According to r²SCAN, a Zn atom (bonded to 4 O; 3.94 Å from the defect) at an O vacancy holding one H (charge -1; as H on metal; the missing O was bonded to 1 Ga and 3 Zn; nearest metals Zn at 2.0 Å, Ga at 2.0 Å, In at 2.1 Å, Zn at 2.8 Å and Ga at 2.9 Å) in amorphous InGaZnO₄ quenched at 3 K/ps (remark: not checked against measurements; a learned potential made the glass; metals trap two of the electrons, and in HSE06 such forms are almost never as stable as charge +1; without the cell's charged background, about 0.2 eV higher per unit of positive charge; with the core hole its sign may differ) has an initial-state chemical shift of the Zn 1s binding energy from its mean in the defect-free film of -0.02 eV and an initial-state Zn 1s core-level shift (CLS) from the same atom's binding energy in the pristine structure of -0.04 eV. According to r²SCAN, a Zn atom (bonded to 4 O; 3.09 Å from the defect) at interstitial H (charge +1; as a hydroxyl; nearest metals Zn at 2.3 Å, Ga at 2.4 Å, Ga at 2.7 Å, Zn at 2.9 Å and Zn at 3.1 Å) in a-In–Ga–Zn–O with cation ratio In:Ga:Zn = 1:1:2 (remark: not checked against measurements; a learned potential made the glass; includes a lasting rearrangement of the glass; without the cell's charged background, about 0.2 eV higher per unit of positive charge; with the core hole its sign may differ) has an initial-state chemical shift of the Zn 1s binding energy from its mean in the defect-free film of -0.11 eV and an initial-state Zn 1s core-level shift (CLS) from the same atom's binding energy in the pristine structure of 0.04 eV. According to r²SCAN, a Zn atom (bonded to 4 O; 3.07 Å from the defect) at interstitial H (charge -1; as H on metal; nearest metals Ga at 1.5 Å, In at 2.3 Å, Zn at 2.5 Å, Zn at 2.5 Å and Zn at 3.1 Å) in a-In–Ga–Zn–O with cation ratio In:Ga:Zn = 1:1:4 (remark: not checked against measurements; a learned potential made the glass; usually not the lowest form at this charge; includes a lasting rearrangement of the glass; without the cell's charged background, about 0.2 eV higher per unit of positive charge; with the core hole its sign may differ) has an initial-state chemical shift of the Zn 1s binding energy from its mean in the defect-free film of -0.17 eV and an initial-state Zn 1s core-level shift (CLS) from the same atom's binding energy in the pristine structure of 0.23 eV. According to r²SCAN, a Zn atom (bonded to 5 O; 3.85 Å from the defect) at an O vacancy holding one H (charge +1; as H on metal; the missing O was bonded to 1 In and 3 Zn; nearest metals Zn at 1.9 Å, In at 1.9 Å, Zn at 2.1 Å, Zn at 2.6 Å and Zn at 3.3 Å) in amorphous In-Zn oxide (In:Zn = 1:1) (remark: not checked against measurements; a learned potential made the glass; without the cell's charged background, about 0.2 eV higher per unit of positive charge; with the core hole its sign may differ) has an initial-state chemical shift of the Zn 1s binding energy from its mean in the defect-free film of -0.29 eV and an initial-state Zn 1s core-level shift (CLS) from the same atom's binding energy in the pristine structure of 0.09 eV. At the r²SCAN level, a Zn atom (bonded to 4 O; 2.68 Å from the defect) at interstitial H (charge -1; as a hydroxyl; nearest metals Zn at 2.4 Å, Zn at 2.7 Å, In at 2.7 Å, In at 2.7 Å and In at 2.8 Å) in a-In–Ga–Zn–O with cation ratio In:Ga:Zn = 1:3:6 (remark: not checked against measurements; a learned potential made the glass; metals trap two of the electrons, and in HSE06 such forms are almost never as stable as charge +1; includes a lasting rearrangement of the glass; without the cell's charged background, about 0.2 eV higher per unit of positive charge; with the core hole its sign may differ) shows an initial-state chemical shift of the Zn 1s binding energy from its mean in the defect-free film of 0.09 eV and an initial-state Zn 1s core-level shift (CLS) from the same atom's binding energy in the pristine structure of 0.34 eV. According to r²SCAN, a Zn atom (bonded to 4 O; 3.22 Å from the defect) at an O vacancy holding two H (charge +2; as one H on metal and a hydroxyl; the missing O was bonded to 2 In and 2 Zn; nearest metals Zn at 1.9 Å, In at 2.2 Å, In at 2.2 Å, Zn at 2.6 Å and Zn at 3.5 Å) in a-In–Ga–Zn–O with cation ratio In:Ga:Zn = 2:1:1 (remark: not checked against measurements; a learned potential made the glass; without the cell's charged background, about 0.2 eV higher per unit of positive charge; with the core hole its sign may differ) has an initial-state chemical shift of the Zn 1s binding energy from its mean in the defect-free film of -0.05 eV and an initial-state Zn 1s core-level shift (CLS) from the same atom's binding energy in the pristine structure of 0.08 eV.